Simulation summary

gaseous Cu(nacnac)(SMe2)⁻, doublet, in loosely held pieces, anion of: (dimethyl sulfide)(N,N'-dimethyl-2,4-pentanediiminato)copper; ωB97X-D3(BJ) (remark: the ion is at best metastable); zero-point energy EZP 7.369 eV
gaseous Zr(OMe)4(SMe2)⁺, doublet, cation of: (dimethyl sulfide)tetramethoxozirconium; ωB97X-D3(BJ); zero-point energy EZP 6.670 eV
gaseous CrCp(OH), name: (cyclopentadienyl)(hydroxo)chromium; ωB97X-D3(BJ); zero-point energy EZP 2.618 eV
gaseous CoCp(vtms), name: (cyclopentadienyl)(vinyltrimethylsilane)cobalt; ωB97X-D3(BJ); zero-point energy EZP 6.562 eV
gaseous Cr(CO)4(SMe2)⁺, doublet, cation of: tetracarbonyl(dimethyl sulfide)chromium; ωB97X-D3(BJ) (remark: a ground state's spin is unsure); zero-point energy EZP 3.038 eV
gaseous MnCp(CO)(CNMe)⁺, sextet, cation of: carbonyl(cyclopentadienyl)(methyl isocyanide)manganese; ωB97X-D3(BJ) (remark: a ground state's spin is unsure); zero-point energy EZP 3.775 eV
gaseous Hf(iPr)(NMe2)3, name: tris(dimethylamido)(isopropyl)hafnium; ωB97X-D3(BJ); zero-point energy EZP 9.203 eV
gaseous Ta(CH2SiMe3)Cl4, name: tetrachloro(trimethylsilylmethyl)tantalum; ωB97X-D3(BJ); zero-point energy EZP 3.930 eV